| compound | space group | system | method | remark | result |
|---|---|---|---|---|---|
| PbIn4Te7 | P-3m1 | - | r2SCAN | - | density of states within about 0.4 eV of the Fermi level 0.262 states/eV per atom |
| Mo₃P | I-42m | +1.6% axial strain in the [100] direction | PBEsol | - | density of states within about 0.4 eV of the Fermi level 0.693 states/eV per atom; energy relative to the unstrained cell 2.895 meV/atom; uniaxial stress, positive in tension 3.970 GPa |
| CaMgCo2Al8 | Cmmm | +2% biaxial strain in the (001) plane | LDA | - | density of states within about 0.4 eV of the Fermi level 0.278 states/eV per atom; energy relative to the unstrained cell 5.534 meV/atom; mean in-plane stress, positive in tension 2.572 GPa |
| ordered SnSe₁.₅Te₀.₅ | P-3m1 | - | LDA | - | density of states within about 0.4 eV of the Fermi level 0.312 states/eV per atom |
| Mn5Se8 | C2/m | - | PBEsol | - | density of states within about 0.4 eV of the Fermi level 0.694 states/eV per atom; spin polarisation near the Fermi level 2.43 % |
| Zr₇NiSi₈ | Pm | constrained to the Ti₇NiSi₈ lattice | LDA | - | density of states within about 0.4 eV of the Fermi level 0.454 states/eV per atom |
| ThCo₃ | R-3m | biaxially strained by +1% in the (0001) plane | PBEsol | - | density of states within about 0.4 eV of the Fermi level 1.475 states/eV per atom; spin polarisation near the Fermi level -15.31 %; largest spin moment on one atom 0.588 μB; energy relative to the unstrained cell 2.724 meV/atom; mean in-plane stress, positive in tension 2.891 GPa |
| Nb4S5Se3 | P3m1 | +3% biaxial strain in the (0001) plane, other dimensions held | r2SCAN | doubtful | density of states within about 0.4 eV of the Fermi level 0.698 states/eV per atom |
| PbRe₂O₆ | R-3m | +2.4% axial strain along [0001] at fixed cross-section | PBE | doubtful | density of states within about 0.4 eV of the Fermi level 0.412 states/eV per atom; energy relative to the unstrained cell 9.049 meV/atom |
| Mn₂BiCl | P4mm | - | TPSS | doubtful | density of states within about 0.4 eV of the Fermi level 0.584 states/eV per atom |
| TiVO₄ | P2₁/c | - | vdW-DF-C09 | doubtful | density of states within about 0.4 eV of the Fermi level 0.417 states/eV per atom; spin polarisation near the Fermi level 77.27 % |
| PbGe₇ | Pmm2 | - | GFN1-xTB (tight binding) | - | density of states within about 0.4 eV of the Fermi level 0.137 states/eV per atom; shear modulus (Hill average) 22.64 GPa; Young's modulus (Hill average) 60.56 GPa |